| compound | symmetry | case | method | remark | γ$_{surf}$ [J/m²] |
|---|---|---|---|---|---|
| Pd2Ga2Al | P-3m1 | (0001) surface, 10.3 Å film | optPBE-vdW | doubtful: it includes the strain energy of another functional's geometry | 1.17 |
| Ga4GeSb2Te | I-42m | (100) surface, 9.0 Å film | DFT (PBEsol) | - | 0.79 |
| CaAlSiH(11$\bar{2}$0) surface | P3m1, No. 156 | 4.1 Å film | hybrid DFT (HSE06) | - | 0.96 |
| Ti$_{4}$SiBi$_{2}$(101) surface | I4/mcm, No. 140 | 11.1 Å film | DFT (PBEsol) | - | 1.61 |
| Mn2ZnC | R-3m | (11-20) surface, 7.0 Å film | DFT (r2SCAN) | doubtful | 2.03 |
| SrFeRhAs2 | I-4m2 | (100) surface, 7.9 Å film | PET-OMat-S (machine-learned potential) | - | 0.89 |
| La$_{2}$GaAl$_{2}$Ge(11$\bar{2}$0) surface | P$\bar{6}$m2, No. 187 | 8.6 Å film | TM | doubtful: it includes the strain energy of another functional's geometry | 1.41 |
| Pd$_{2}$Au$_{3}$CuSn$_{6}$(10$\bar{1}$0) surface | P$\bar{3}$m1, No. 164 | 10.9 Å film | PET-OMat-S (machine-learned potential) | - | 0.57 |
| FeCo$_{4}$Pt$_{5}$(110) surface | Pmmm, No. 47 | 6.5 Å film | EAM (force field) | - | 2.42 |
| Mg5In2Sn2 | C2/m | (001) surface, 12.4 Å film | DFT (PBEsol) | - | 0.64 |
| VFeSb(11$\bar{2}$0) surface | P6$_{3}$/mmc, No. 194 | 8.7 Å film | DFT (r2SCAN) | doubtful | 0.62 |
| Mg$_{5}$Pt$_{2}$(001) surface | C2/c, No. 15 | 3.7 Å film | hybrid DFT (HSE06) | doubtful: it includes the strain energy of another functional's geometry | 1.03 |
| NaNiO$_{2}$(010) surface | Pmmn, No. 59 | 4.5 Å film | optB88-vdW | doubtful: it includes the strain energy of another functional's geometry | 0.69 |
| NbMo$_{4}$(100) surface | I4/m, No. 87 | 10.6 Å film | HISS | doubtful: it includes the strain energy of another functional's geometry | 3.67 |
| TaSi$_{2}$C$_{3}$(11$\bar{2}$0) surface | P3m1, No. 156 | 5.6 Å film | DFT (r2SCAN) | - | 0.53 |
| AgPbAsS3 | P21/c | (001) surface, 10.9 Å film | DFT (r2SCAN) | - | 0.28 |